Computed values

Calculations on Y₃SiC in #221 with HSE yield a density of states within about 0.2 eV of the Fermi level of 0.350 states/eV per atom.

With r2SCAN+SOC, we obtain for Y₂W in #139 (external pressure of 2 GPa) a density of states within about 0.2 eV of the Fermi level of 1.295 states/eV per atom and a mean Fermi velocity of 3.257 10⁵ m/s.

Calculations on Al₃AsSb₂ in #8 with r²SCAN yield a density of states within about 0.2 eV of the Fermi level of 0.478 states/eV per atom.

With r²SCAN, we obtain for Mn2FeGaN in P4/mmm a density of states within about 0.2 eV of the Fermi level of 0.572 states/eV per atom, a spin polarisation near the Fermi level of -9.76 % and a largest spin moment on one atom of 3.456 μB.

With r²SCAN, we obtain for Pd₂Pb in #194 ((0001)-plane biaxial strain: +2%) (remark: doubtful: the average over energy may be far from the value at the Fermi level itself, and can even change the other way) a density of states within about 0.2 eV of the Fermi level of 0.478 states/eV per atom.

Calculations on ZnGa3 in P4/mmm (+0.5% uniaxial strain along [110]) with WC yield a density of states within about 0.2 eV of the Fermi level of 0.401 states/eV per atom and a mean Fermi velocity of 11.69 10⁵ m/s.

With GGA-PBEsol, we obtain for CuAuSn in #139 ((001)-plane biaxial strain: +3%) a density of states within about 0.2 eV of the Fermi level of 0.325 states/eV per atom and a mean in-plane stress, positive in tension of 2.764 GPa.

Calculations on Pt₂Si₃ in #194 (external pressure of 8 GPa) with DFT-LDA yield a density of states within about 0.2 eV of the Fermi level of 0.266 states/eV per atom.